First-principles data

YCoGa$_{5}$ (space group P4/mmm, tetragonal), Ni substituting for Co, 1 in 4 by GGA-PBE => lattice constant a 4.239 Å, lattice constant c 6.829 Å, mean distance from the doped site to its 8 nearest neighbours 2.501 Å, change in volume per atom 0.426 %
PtAs (space group P6$_{3}$/mmc, hexagonal), (11$\bar{2}$0) surface, 7.8 Å film by GGA-PBE (remark: doubtful) => density of states within about 0.4 eV of the Fermi level 0.370 states/eV per atom
double perovskite Ba2CoWO6, Mg replacing Co (MgCo), 1 in 4 by GGA-PBEsol => net spin moment of the cell 9.002 μB, largest spin moment on one atom 2.592 μB
AlSc$_{2}$N$_{3}$ (space group Immm, orthorhombic), C substituting for N (site 2 of 2), 6.67% C by GGA-PBE => calculated widest gap near the Fermi level 0.318 eV, calculated gap between filled and empty levels 0.000 eV